{"formula": "gallium monoselenide", "case": "two-dimensional crystal, double layer, interlayer rotation 180°, Se–Se eclipsed across the interface", "xc": "HSEsol", "EA [eV]": 3.75}
{"formula": "Nb2Co3Si", "sg": "P63/mmc", "xc": "r2SCAN", "unit cell dimension a [Å]": 4.819, "lattice parameter c [Å]": 7.493, "density [g/cc]": 8.611, "mean NN distance [Å]": 2.465, "average distance between Si and its 6 nearest neighbours [Å]": 2.349}
{"formula": "HfFeZn2Ag2", "sg": "P-4m2", "case": "2 + 2 superlattice", "xc": "MGGAC", "magnetic moment [μB/atom]": 0.31}
{"formula": "AgPtCu2", "sg": "No. 10", "case": "SL with (m, n) = (1, 1)", "xc": "mBEEF", "remark": "doubtful: it includes the strain energy of another functional's geometry", "formation energy per atom [eV per atom]": -0.01}
{"formula": "Ni2AsSe2", "case": "two-dimensional crystal, two monolayers in the same orientation, selenium above selenium", "xc": "HSE06+D3(BJ)", "work function Φ [eV]": 5.48}
{"formula": "Sc8FeRuCo2", "sg": "No. 89", "case": "SL with (m, n) = (1, 1)", "xc": "PET-OMat-S (machine-learned potential)", "shear modulus (VRH average) [GPa]": 19.44, "aggregate Young's modulus Y (VRH) [GPa]": 54.14, "Poisson's ratio (Hill)": 0.392, "speed of sound (longitudinal, polycrystalline) [km s⁻¹]": 4.879, "S-wave velocity of the polycrystalline material [km s⁻¹]": 2.053, "θ_D from the mean sound velocity [K]": 258.9}
{"formula": "VFe2Si", "sg": "No. 216", "xc": "RPA@PBEsol", "remark": "doubtful: it includes the strain energy of another functional's geometry", "formation energy per atom [eV per atom]": -0.23}
{"formula": "ordered Mg0.5Hg0.5S", "sg": "No. 122", "xc": "r2SCAN", "orientationally averaged effective hole mass (harmonic average) [m₀]": 0.574}